Computed values

bare α-quartz SiO2(0001), closed by siloxane bridges, surface O atom (bonded to Si, and to Si of the adsorbate; 0.7 Å above the adsorbate-free surface's top heavy atom) beside the adsorbed product of the step SiMe3(NMe2) → SiMe3* + NMe2*, coverage 0.70 per nm² | HSE06 ΔSCF on r²SCAN+rVV10 geometries (remark: its lab check passed, but had no case like this; the product may have lower forms) | EB(O 1s) (adsorbate-free surface E_vac = 0, calibrated to one experimental line): 537.38 eV | O 1s CLS relative to the substrate component: -0.92 eV
hydroxylated wurtzite ZnO(0001) (5.6 bridging OH/nm²), surface O atom (bonded to Zn, and to C of the adsorbate; accepting an H bond from O; 0.7 Å above the adsorbate-free surface's top heavy atom) beside intact adsorbed Mo(CO)6, adsorbed at an areal density of 0.92/nm² | r²SCAN ΔSCF on r²SCAN+rVV10 geometries (remark: its lab check passed, but had no case like this; the slab has an unscreened polarization field; the slab's own field lowers the top's lines by roughly 0.2 eV against the substrate's; a bond of the surface opens) | EB(O 1s) (adsorbate-free surface E_vac = 0, calibrated to one experimental line): 534.29 eV | O 1s CLS relative to the substrate component: 1.02 eV | initial-state contribution to the substrate-referenced oxygen 1s binding-energy shift: 0.42 eV
bare amorphous HfO2, surface O atom (bonded to 3 Hf, and to Hf of the adsorbate; 1.2 Å below the adsorbate-free surface's top heavy atom) beside reacted HfCl4 (split into Cl3Hf (on Hf and O) and Cl (on Hf)), coverage 0.84 per nm² | r²SCAN ΔSCF on r²SCAN+rVV10 geometries (remark: its lab check passed, but had no case like this; one small patch, and a learned potential made the glass; other products may be lower) | EB(O 1s) (adsorbate-free surface E_vac = 0, calibrated to one experimental line): 536.00 eV | O 1s CLS relative to the substrate component: 0.40 eV | initial-state contribution to the substrate-referenced oxygen 1s binding-energy shift: 0.48 eV | screening component of the substrate-referenced oxygen 1s binding-energy shift: -0.08 eV
hydroxylated (0001) surface of α-Al2O3 with OH coverages of 5.1 nm⁻² (terminal) and 5.1 nm⁻² (bridging), surface O atom (bonded to Al, and to Si of the adsorbate; 0.1 Å below the adsorbate-free surface's top heavy atom) beside the adsorbed product of the step O-H* + SiH(NMe2)3 → O-SiH(NMe2)2* + HNMe2, adsorbed at an areal density of 0.73/nm² | r²SCAN ΔSCF on r²SCAN+rVV10 geometries (remark: its lab check passed, but had no case like this; the product may have lower forms) | EB(O 1s) (adsorbate-free surface E_vac = 0, calibrated to one experimental line): 536.54 eV | O 1s CLS relative to the substrate component: 0.02 eV | initial-state contribution to the substrate-referenced oxygen 1s binding-energy shift: -0.33 eV | screening component of the substrate-referenced oxygen 1s binding-energy shift: 0.35 eV
hydroxylated hexagonal La2O3(0001), with 10.0 OH per nm², O atom (in C3H7AlO; bonded to C and Al) of the adsorbed product of the step O-H* + O-AlMe(OiPr)* → (O)2Al(OiPr)* + CH4 (earlier: AlMe2(OiPr) monomer binds at O-H and loses Me as CH4), coverage 0.83 per nm² | PBEsol ΔSCF on r²SCAN+rVV10 geometries (remark: its lab check passed, but had no case like this; one of several forms of this termination; the surface is metastable, as it has a lower form; the product may have lower forms; a little less sure, as it converged slowly) | EB(O 1s) (adsorbate-free surface E_vac = 0, calibrated to one experimental line): 535.05 eV